First-principles data

compound  symmetry  case  theory  remark  electron band mass [m₀]
ZnSnO3  R3c, #161  biaxially strained by -2.4% in the (0001) plane  PW91  -  0.19
MgZn4O5  R3m, #160  -  DFT (r2SCAN)  -  0.23
GeSiO4  P312, #149  -  DFT (r2SCAN)  -  0.58
Cd2MgS3  P3m1, #156  biaxially strained by +1.2% in the (0001) plane  GLLB-SC  -  0.21
NbSe2Br2  C2/m, #12  -  PBE+D3(BJ)  doubtful  0.55
CdPO3  R3, #146  [0001] axis strained uniaxially by -1.2%  DFT (PBEsol)  -  1.49
ZrOSe  P-4m2, #115  -  DFT (PBEsol)  -  0.47
SnSi3O8  C2  -  DFT (PBE)  -  0.76